First-principles data

the reaction TaBr5* → TaBr4* + Br* on Al-terminated Al3Ta(110) precovered with 7.2 Br per nm², 1.4 nm² cell
functional: RPBE//rev-vdW-DF2
remark: the layer has a lower arrangement that the search missed; the surface itself rearranges; the layer rearranges into a higher form than its reference, and a lower one may exist; may include a further rebuilding of the surface; only an estimate, as no saddle converged
ETS relative to the gas-phase reactant: 1.68 eV

2H-MoS2 (P63/mmc), Cu on Mo's site
functional: DD-RSH-CAM
remark: less sure for a partly filled d or f shell; this method missed its lab check
(0/-) defect level above the top of the valence band: 0.34 eV
(0/-) defect level below the bottom of the conduction band: 1.03 eV
(-/2-) defect level above the top of the valence band: 1.00 eV
(-/2-) defect level below the bottom of the conduction band: 0.37 eV

intermediate formed when Pt(CH2CHCH2)2 undergoes gas-phase ligand exchange with AlH3 to yield PtH(CH2CHCH2) and AlH2(CH2CHCH2), S = 0, new bonds formed and old bonds not yet broken
functional: r²SCAN-D4//ωB97X-D3(BJ)
remark: not checked against measurements
relative enthalpy at 298 K (vs. separated reactants): -142.6 kJ/mol

GaN (P63mc) with Hf on 6.25% of the Ga sites (2.7×10²¹ cm⁻³), periodic array of neutral dopants, at the undoped r2SCAN lattice, no spin-orbit coupling
functional: HSE06 on r²SCAN geometries
remark: this method missed its lab check
c-axis optical effective mass of the undoped host at the same electron density in the rigid-band approximation: 0.567 m_e
basal-plane (⊥ c) electron conductivity mass of the pristine host under equivalent rigid-band n-type doping: 0.639 m_e